DFT results

| Crystal | Symmetry | System | Functional | Remark | Result |
|---|---|---|---|---|---|
| InxAl1−xN (x = 0.0625)/AlxGa1−xN (x = 0.1875) heterostructure, (0001) orientation, at the in-plane lattice constant of GaN | - | - | HSE06 with spin–orbit coupling | this method failed a lab check: barrier for holes | valence-band edge of the first layer above that of the second layer -0.394 eV |
| hexagonal Sc5Ge3 | #193 | (10-12) face | r²SCAN | - | workfunction 3.72 eV |
| Pt(111) on SrCaSn(100), fit 2 | - | - | r2SCAN+rVV10 with HSE06 band edges | this method failed a lab check: a barrier's change between two metals on one substrate | φBn 0.344 eV; φBp 0.275 eV |
| AlNb gate on Al2O3 | - | - | r²SCAN | a learned potential made the glass | electrode work function (WF) after interface cleavage 4.19 eV; work of separation W_sep without relaxation 1.83 J/m2 |
| MnGa(101) grown on Ru(0001) | - | - | r2SCAN+rVV10 | - | work of separation 4.54 J/m2; minimum distance across the interface d_min 2.62 Å; ΔΦ (film relative to the substrate) -0.542 eV |
| La3Mg7Ga4 | C2/m | - | r²SCAN | - | enthalpy of formation -0.41 eV per atom |
| CaF2(111) on top of trigonal La2O3(0001) | - | - | r2SCAN+rVV10 with HSE06 band edges | - | valence-band edge of the film above that of the substrate -2.53 eV; conduction-band edge of the film above that of the substrate 1.69 eV |
| monoclinic ZrSi2O6 | #15 | - | r²SCAN | - | volume 12.8 Å³ per atom |
| ferroelectric orthorhombic HfO2(110) on top of SrZrN2(10-14) | - | - | r2SCAN+rVV10 with HSE06 band edges | - | valence-band edge of the film above that of the substrate -2.32 eV; conduction-band edge of the film above that of the substrate 2.58 eV |
| InN(0001)A grown on BaNiF6(11-20) | - | - | r2SCAN+rVV10 | - | work of separation 1.33 J/m2; minimum distance across the interface d_min 2.12 Å |
| I4/mmm In(110) on P4/nmm CuMnAs(001) | - | - | r2SCAN+rVV10 | - | work of separation 2.33 J/m2; minimum distance across the interface d_min 2.61 Å; ΔΦ (film relative to the substrate) -0.597 eV |
| TmTl(110) grown on MnBi(10-10) | - | - | r2SCAN+rVV10 | - | work of separation 1.33 J/m2; minimum distance across the interface d_min 2.96 Å; ΔΦ (film relative to the substrate) -0.557 eV |
| Cmcm CrB(010) on F-43m BP(100) | - | - | r2SCAN+rVV10 | - | minimum distance across the interface d_min 1.67 Å |
| MgAl2O4(100) on top of Si(110), fit 3 | - | - | r2SCAN+rVV10 with HSE06 band edges | - | valence-band edge of the film above that of the substrate -4.15 eV; conduction-band edge of the film above that of the substrate 2.01 eV |
| Ti on AlAs(110) | - | - | r2SCAN with HSE06 band edges | this method failed a lab check: a barrier's change between two contacts on one III–V crystal; this method failed a lab check: a barrier's change between two nitrides or other such compounds on Si or Ge | φBn 0.656 eV; φBp 1.34 eV |
| 1L α-In2Se3 (octahedral In down) contacted by Ti(10-11) | - | - | r2SCAN+rVV10 | the sheet didn't stay whole | ideal work of separation (unrelaxed) 6.04 J/m2; sheet-to-surface distance 1.18 Å; contact work function 4.00 eV; change in vacuum level upon adsorption of the 2D material 0.320 eV |